Computed values

When the ligand transfer F* + Zn(C2H5)2 → C2H5* + ZnF(C2H5), which hands C2H5 to a top Al atom (originally bonded to 5 F) on α-AlF3(01-12) at its fivefold-coordinated site (periodic surface cell, 1.92 nm² in area) is calculated with HSE06-D3(BJ)//r2SCAN+rVV10 (remark: r2SCAN+rVV10 missed its lab check on barriers; a lower path may exist; the product has a lower form), the overall energy barrier, desorption included (largest energy rise from any state to any later state) is 2.93 eV.